When In4NP2As (P3m1) is calculated with GFN1-xTB (tight binding), the c44 is 7.09 GPa, the Poisson's ratio (Voigt–Reuss–Hill average) is 0.386, the empirically estimated Vickers hardness is 2.239 GPa, the longitudinal acoustic velocity (polycrystalline average) is 3.932 km/s, the vt (polycrystal) is 1.693 km/s and the Debye temperature from elastic constants is 196.2 K. When HfCuSiP (P4/nmm) is calculated with MACE-MPA-0 (machine-learned potential), the c44 is 89.81 GPa, the Poisson's ratio (Voigt–Reuss–Hill average) is 0.250, the longitudinal acoustic velocity (polycrystalline average) is 5.877 km/s, the vt (polycrystal) is 3.395 km/s and the Debye temperature from elastic constants is 453.2 K. When Sc3NiGa3Ge2 (P-62m, hexagonal) is calculated with MACE-MPA-0 (machine-learned potential), the c44 is 70.93 GPa, the Poisson's ratio (Voigt–Reuss–Hill average) is 0.275, the longitudinal acoustic velocity (polycrystalline average) is 5.202 km/s, the vt (polycrystal) is 2.898 km/s and the Debye temperature from elastic constants is 372.8 K. When BeCd6S7 (R3, rhombohedral) is calculated with PET-OMAD-S+D3(BJ) (machine-learned potential), the c44 is 17.42 GPa, the Poisson's ratio (Voigt–Reuss–Hill average) is 0.366, the longitudinal acoustic velocity (polycrystalline average) is 4.426 km/s, the vt (polycrystal) is 2.036 km/s and the Debye temperature from elastic constants is 243.3 K. When Sc2Rh4ZnAl (P4/mmm, tetragonal) is calculated with MACE-MPA-0 (machine-learned potential), the c44 is 87.32 GPa, the Poisson's ratio (Voigt–Reuss–Hill average) is 0.303, the longitudinal acoustic velocity (polycrystalline average) is 5.694 km/s, the vt (polycrystal) is 3.026 km/s and the Debye temperature from elastic constants is 406.8 K. When TaCo (P4/mmm, tetragonal) is calculated with SevenNet-l3i5 (machine-learned potential) (remark: doubtful: it relaxed to a cell whose proportions differ from the given one's by over 8%), the c44 is 51.84 GPa, the Poisson's ratio (Voigt–Reuss–Hill average) is 0.441, the longitudinal acoustic velocity (polycrystalline average) is 4.333 km/s, the vt (polycrystal) is 1.412 km/s and the Debye temperature from elastic constants is 197.0 K. When CsLaGe2O6 (P4/mmm, tetragonal) is calculated with SevenNet-0 (machine-learned potential), the c44 is 107.5 GPa, the Poisson's ratio (Voigt–Reuss–Hill average) is 0.243, the longitudinal acoustic velocity (polycrystalline average) is 6.140 km/s, the vt (polycrystal) is 3.577 km/s and the Debye temperature from elastic constants is 512.2 K. We ran PET-OMat-S (machine-learned potential) on CsNa2Au3Sb2 (R-3m) and found that its c44 is 16.89 GPa, its Poisson's ratio (Voigt–Reuss–Hill average) is 0.330, its longitudinal acoustic velocity (polycrystalline average) is 1.813 km/s, its vt (polycrystal) is 0.913 km/s and its Debye temperature from elastic constants is 98.68 K. We ran PBEsol on ScMnPd6 (P4/mmm, tetragonal) and found that its c44 is 98.12 GPa, its Poisson's ratio (Voigt–Reuss–Hill average) is 0.326, its longitudinal acoustic velocity (polycrystalline average) is 5.057 km/s, its vt (polycrystal) is 2.570 km/s and its Debye temperature from elastic constants is 349.1 K. When Ti4CoHg3 (P4/mmm, tetragonal) is calculated with PET-OMat-S (machine-learned potential) (remark: doubtful: it relaxed to a cell whose proportions differ from the given one's by over 8%), the c44 is 12.23 GPa, the Poisson's ratio (Voigt–Reuss–Hill average) is 0.412, the longitudinal acoustic velocity (polycrystalline average) is 3.671 km/s, the vt (polycrystal) is 1.417 km/s and the Debye temperature from elastic constants is 184.5 K. When BaPd3Ge (I4mm, tetragonal) is calculated with PET-MAD-S 1.6 (machine-learned potential), the c44 is 29.26 GPa, the Poisson's ratio (Voigt–Reuss–Hill average) is 0.379, the longitudinal acoustic velocity (polycrystalline average) is 3.766 km/s, the vt (polycrystal) is 1.660 km/s and the Debye temperature from elastic constants is 203.4 K. When Sr4Cd5La (P4/mmm, tetragonal) is calculated with MACE-MPA-0 (machine-learned potential), the c44 is 21.95 GPa, the Poisson's ratio (Voigt–Reuss–Hill average) is 0.239, the longitudinal acoustic velocity (polycrystalline average) is 3.091 km/s, the vt (polycrystal) is 1.810 km/s and the Debye temperature from elastic constants is 186.1 K. We ran PET-OMat-S+D3(BJ) (machine-learned potential) on GaAl4As2Sb3 (I-4m2) and found that its c44 is 41.12 GPa, its Poisson's ratio (Voigt–Reuss–Hill average) is 0.273, its empirically estimated Vickers hardness is 4.787 GPa, its longitudinal acoustic velocity (polycrystalline average) is 4.838 km/s, its vt (polycrystal) is 2.704 km/s and its Debye temperature from elastic constants is 300.5 K. We ran MACE-MPA-0 (machine-learned potential) on LaTiAl2O6 (P-3m1, trigonal) and found that its c44 is 117.4 GPa, its Poisson's ratio (Voigt–Reuss–Hill average) is 0.338, its longitudinal acoustic velocity (polycrystalline average) is 6.890 km/s, its vt (polycrystal) is 3.410 km/s and its Debye temperature from elastic constants is 502.4 K. When Ni6PdCo (P4/mmm, tetragonal) is calculated with MACE-MPA-0 (machine-learned potential), the c44 is 129.4 GPa, the Poisson's ratio (Voigt–Reuss–Hill average) is 0.306, the longitudinal acoustic velocity (polycrystalline average) is 5.931 km/s, the vt (polycrystal) is 3.134 km/s and the Debye temperature from elastic constants is 461.4 K. We ran PET-OMat-S (machine-learned potential) on Mg4CdSe2Te3 (R3m, rhombohedral) and found that its c44 is 10.73 GPa, its Poisson's ratio (Voigt–Reuss–Hill average) is 0.344, its longitudinal acoustic velocity (polycrystalline average) is 3.741 km/s, its vt (polycrystal) is 1.822 km/s and its Debye temperature from elastic constants is 192.1 K. When Mn5P3 (I4/mcm, tetragonal) is calculated with MACE-MPA-0 (machine-learned potential), the c44 is 102.4 GPa, the Poisson's ratio (Voigt–Reuss–Hill average) is 0.297, the longitudinal acoustic velocity (polycrystalline average) is 5.502 km/s, the vt (polycrystal) is 2.954 km/s and the Debye temperature from elastic constants is 443.4 K. We ran PET-OMat-S (machine-learned potential) on Hf3Ti3Ge2Si (P-62m) and found that its c44 is 95.75 GPa, its Poisson's ratio (Voigt–Reuss–Hill average) is 0.265, its longitudinal acoustic velocity (polycrystalline average) is 5.161 km/s, its vt (polycrystal) is 2.920 km/s and its Debye temperature from elastic constants is 371.2 K. We ran SevenNet-l3i5 (machine-learned potential) on Fe2CuCo2NiGa2 (P-4m2, tetragonal) and found that its c44 is 92.62 GPa, its Poisson's ratio (Voigt–Reuss–Hill average) is 0.367, its longitudinal acoustic velocity (polycrystalline average) is 5.288 km/s, its vt (polycrystal) is 2.422 km/s and its Debye temperature from elastic constants is 356.0 K. We ran Stillinger-Weber (force field) on Hg2SSe (P3m1, trigonal) and found that its c44 is 19.19 GPa, its Poisson's ratio (Voigt–Reuss–Hill average) is 0.340, its longitudinal acoustic velocity (polycrystalline average) is 3.314 km/s, its vt (polycrystal) is 1.631 km/s and its Debye temperature from elastic constants is 182.8 K. When NaAlSiS4 (I-4, tetragonal) is calculated with PET-OMAD-S (machine-learned potential), the c44 is 11.71 GPa, the Poisson's ratio (Voigt–Reuss–Hill average) is 0.336, the longitudinal acoustic velocity (polycrystalline average) is 4.459 km/s, the vt (polycrystal) is 2.217 km/s and the Debye temperature from elastic constants is 259.4 K. We ran PET-OMat-S (machine-learned potential) on Zr3Co2PdAl3 (P-62m, hexagonal) and found that its c44 is 88.75 GPa, its Poisson's ratio (Voigt–Reuss–Hill average) is 0.299, its longitudinal acoustic velocity (polycrystalline average) is 5.789 km/s, its vt (polycrystal) is 3.099 km/s and its Debye temperature from elastic constants is 404.8 K. When Y2SiSe (R-3m) is calculated with MACE-MPA-0 (machine-learned potential), the c44 is 56.46 GPa, the Poisson's ratio (Voigt–Reuss–Hill average) is 0.235, the longitudinal acoustic velocity (polycrystalline average) is 4.959 km/s, the vt (polycrystal) is 2.920 km/s and the Debye temperature from elastic constants is 329.7 K. We ran MACE-MPA-0 (machine-learned potential) on Ti6GaN (R-3, rhombohedral) and found that its c44 is 38.53 GPa, its Poisson's ratio (Voigt–Reuss–Hill average) is 0.344, its longitudinal acoustic velocity (polycrystalline average) is 5.947 km/s, its vt (polycrystal) is 2.903 km/s and its Debye temperature from elastic constants is 391.5 K. When MnCu14Ge (P4/mmm, tetragonal) is calculated with SevenNet-l3i5 (machine-learned potential), the c44 is 48.91 GPa, the Poisson's ratio (Voigt–Reuss–Hill average) is 0.398, the longitudinal acoustic velocity (polycrystalline average) is 4.660 km/s, the vt (polycrystal) is 1.920 km/s and the Debye temperature from elastic constants is 280.2 K. We ran PET-MAD-S 1.6+D3(BJ) (machine-learned potential) on IrTeF (P3m1) and found that its c44 is 22.14 GPa and its Poisson's ratio (Voigt–Reuss–Hill average) is 0.319. When In2Ga2BAs5 (R3m) is calculated with MACE-MPA-0 (machine-learned potential), the c44 is 20.55 GPa, the Poisson's ratio (Voigt–Reuss–Hill average) is 0.328, the empirically estimated Vickers hardness is 3.581 GPa, the longitudinal acoustic velocity (polycrystalline average) is 4.227 km/s, the vt (polycrystal) is 2.140 km/s and the Debye temperature from elastic constants is 246.9 K. We ran PET-OMAD-S (machine-learned potential) on MgPb4S4Se (R3m, rhombohedral) and found that its c44 is 43.51 GPa, its Poisson's ratio (Voigt–Reuss–Hill average) is 0.286, its longitudinal acoustic velocity (polycrystalline average) is 3.590 km/s, its vt (polycrystal) is 1.965 km/s and its Debye temperature from elastic constants is 224.4 K. When CoCuBi3 (P6_3mc, hexagonal) is calculated with MACE-MPA-0 (machine-learned potential), the c44 is 27.16 GPa, the Poisson's ratio (Voigt–Reuss–Hill average) is 0.366, the longitudinal acoustic velocity (polycrystalline average) is 2.836 km/s, the vt (polycrystal) is 1.303 km/s and the Debye temperature from elastic constants is 153.2 K. We ran MACE-MPA-0 (machine-learned potential) on Ti2N2Te (P-3m1, trigonal) and found that its c44 is 48.48 GPa, its Poisson's ratio (Voigt–Reuss–Hill average) is 0.338, its longitudinal acoustic velocity (polycrystalline average) is 5.113 km/s, its vt (polycrystal) is 2.528 km/s and its Debye temperature from elastic constants is 346.9 K. When TaNb2WCo8 (P3m1, trigonal) is calculated with MACE-MPA-0 (machine-learned potential), the c44 is 65.51 GPa, the Poisson's ratio (Voigt–Reuss–Hill average) is 0.349, the longitudinal acoustic velocity (polycrystalline average) is 5.392 km/s, the vt (polycrystal) is 2.599 km/s and the Debye temperature from elastic constants is 373.4 K. We ran PET-OMat-S (machine-learned potential) on V4TaC5 (I4/m, tetragonal) and found that its c44 is 174.2 GPa, its Poisson's ratio (Voigt–Reuss–Hill average) is 0.219, its longitudinal acoustic velocity (polycrystalline average) is 8.278 km/s, its vt (polycrystal) is 4.963 km/s and its Debye temperature from elastic constants is 771.2 K.